First-principles data

Q: What does RPBE//rev-vdW-DF2 give for the reaction [CH3][N]1[Si]2[N]([CH3])[C]12[CH3]* → cyclo[C(CH3)(NCH3)N(CH3)Si]* on Ni/Si-terminated NiSi(010) (axes b < a < c) (remark: further bonds break past the saddle; the top lies below the separated reactants or products)?
A: The energy barrier for the surface reaction from the adsorbed initial state is 0.35 eV.

Q: What does ωB97X-D3(BJ) give for the NiCl2 + Al(C2H5)3 → Ni(C2H5)Cl + Al(C2H5)2Cl ligand-exchange transition state in the gas phase (step 2 of the 2-step path with 2S+1 = 1)?
A: The magnitude of the imaginary vibrational frequency is 40 1/cm, the r(Ni–Al) for the extra bond linking the two reactants is 2.43 Å, the MBO(Ni–Al) for the additional bond between reactants 1 and 2 is 0.30 and the sum of Hirshfeld atomic charges Σq over the fragment from reactant 1 is -0.21 e.

Q: What does r²SCAN on HSE06 geometries give for the silver–nitrogen complex (Ag_{Zn}–N_{O}) in ZnO (charge +2, spin 1, about Cs symmetry, nucleus: O with 4 Zn at 1.90 to 2.01 Å, 2.86 Å from the atom with the most spin, mean of 2 alike) (remark: in a test radical the isotropic part was over 25% off the all-electron value)?
A: The Fermi contact hyperfine coupling a_iso of ¹⁷O is -4.62 MHz and the anisotropic part b of the ¹⁷O hyperfine interaction (A∥ = a_iso + 2b) is -1.80 MHz.

Q: What does r²SCAN on HSE06 geometries give for the sodium–hydrogen complex (Na_{Mg}–H_{i}) in MgO (charge -1, spin 1/2, about C3v symmetry, nucleus: O with 1 H at 1.95 Å, 5 Mg at 1.98 to 2.17 Å and 1 Na at 2.30 Å, 1.95 Å from the atom with the most spin, mean of 3 alike) (remark: this charge is never the stable one)?
A: The quadrupolar coupling constant χ of oxygen-17 is 1.24 MHz and the Voronoi spin population of the atom is 0.111 electrons.

Task: estimate the rev-vdW-DF2 result for one H atom replacing an Ni atom in the topmost plane of the spin-polarized, ferromagnetic Ni(100) surface (H displaced to one side of the vacant site, energy includes forming the vacancy).
Answer: Δz of H from the topmost clean-surface atoms (positive outward) 0.61 Å, H displacement from the ideal lattice site 2.08 Å, shortest H–Ni distance 1.66 Å, Bader net atomic charge Q(H) -0.24 e, ΔM_slab -1.0 Bohr magnetons and max. host atom displacement 0.05 Å

Task: estimate the LAK on r²SCAN geometries result for a Ga atom (neighbours O at 1.92, 1.94, 2.00 and 2.01 Å; H at 1.56 Å; nearest metal Ga at 2.89 Å; 1.56 Å from the defect) at interstitial H (charge -1; as H on metal; nearest metals Ga at 1.6 Å, In at 2.5 Å, Ga at 2.7 Å, Ga at 2.8 Å and In at 3.5 Å) in amorphous indium gallium oxide with an atomic In:Ga ratio of 1:2 (remark: such values missed their lab check; a learned potential made the glass; usually not the lowest form at this charge; includes a lasting rearrangement of the glass).
Answer: ⁷¹Ga quadrupole coupling C_Q (eQV_zz/h) -13.2 MHz and electric field gradient asymmetry parameter 0.60

Q: What does RPBE//r²SCAN+rVV10 give for the reaction N(g) → N(surface) on clean Al(100) surface after uptake of 9.4 N atoms/nm² (in-plane supercell area: 1.27 nm2) (remark: r2SCAN+rVV10 missed its lab check; a rebuilt layer, which a real surface needn't reach)?
A: The avg. reaction energy, zero to current coverage is -6.52 eV.

Task: estimate the r²SCAN+rVV10//rev-vdW-DF2 result for the reaction SiH(CH3)2* → SiHCH3* + CH3* on Pt(111) (remark: the same calculation in rev-vdW-DF2 missed its lab check; an earlier saddle may be higher; a reactant or product has no intact minimum; further bonds break past the saddle; the top lies below the separated reactants or products).
Answer: energy barrier for the surface reaction from the adsorbed initial state -0.06 eV